Calculated properties

Si, fluorine in an interstitial position neighboring sulfur on a lattice site, charge +1, C1 symmetry, local vibrational mode: the only one, mainly a stretch of Si-F / RPBE at r²SCAN's lattice / ω_harm (64-site cell, 1 k-point): 785 cm-1
GaN, fluorine in an interstitial position neighboring aluminum incorporated on the gallium sublattice, charge +1, Cs symmetry, local vibrational mode: the highest of 7 / r²SCAN / harmonic vibrational wavenumber: 788 cm-1
alpha-quartz SiO2, germanium incorporated on the silicon sublattice neighboring aluminum incorporated on the silicon sublattice, charge -1, C1 symmetry, local vibrational mode: the only one, mostly of atoms other than the defect's Al, in a phonon gap / PBEsol at r²SCAN's lattice (remark: its lab check passed, but had no case like this) / harmonic vibrational wavenumber: 929 cm-1
β-Si3N4(0001) (NH2: 6.0 nm⁻², NH: 6.0 nm⁻²), gain peak (mostly the N-H stretch of hydrogen-bonded NH2 bonded to two Si) in the infrared difference spectrum (after less before, reacting groups only, field normal to the surface, 20 cm-1 line width) of the step N-H* + MoCl5 → N-MoCl4* + HCl, slab model with a cell area of 1.5 nm² / r²SCAN+rVV10 (remark: such values missed their lab check in r2SCAN+rVV10; the product may have lower forms) / ω_harm: 3192 cm-1
hydroxylated α-Al2O3(0001), with 15.3 bridging OH per nm², band of the bend of OH bonded to two Al (the 3rd highest in wavenumber of 3 such; one mode per cell) at the reacting site before the step O-H* + Hf(MeCp)2Me(OMe) → O-Hf(MeCp)2(OMe)* + CH4, 1.4 nm² cell / rev-vdW-DF2 (remark: such values missed their lab check in r2SCAN+rVV10; less sure, as it couples to atoms that were held) / ω_harm: 740 cm-1
hydroxylated monoclinic HfO2(-111), with 2.3 terminal OH and 2.3 bridging OH per nm², band of the C-O stretch of CO bonded to Mo (the lower in wavenumber of 2 such; 2 modes per cell) at the reacting site after the step Mo(CO)6 → Mo(CO)5* + CO, 1.3 nm² cell / PBEsol (remark: such values missed their lab check in r2SCAN+rVV10; the product may have lower forms) / ω_harm (intensity-weighted mean): 2006 cm-1
4H-SiC (P6_3mc, no. 186), oxygen in an interstitial position neighboring a native carbon interstitial, 4H polytype, charge 0, C1 symmetry, local vibrational mode: the 5th highest of 6, mostly of atoms other than the defect's C and O, in a phonon gap / r²SCAN (remark: its lab check passed, but had no case like this) / harmonic vibrational wavenumber: 702 cm-1 / harmonic frequency with ¹³C substituted for ¹²C at the defect C atom: 700 cm-1
AlN(10-10) surface with each top-layer Al capped by one NH2 and each top-layer N by one H, band of the Al-N stretch of NH2 bonded to Al (mixed with the motion of the slab's own bonds; one mode per cell) at the reacting site after the step N-H* + HfCl4 → N-HfCl3* + HCl, slab model with a cell area of 0.9 nm² / r²SCAN+rVV10 (remark: noisy force constants; the product may have lower forms) / ω_harm: 738 cm-1 / harmonic vibrational frequency upon H-to-D isotopic substitution: 713 cm-1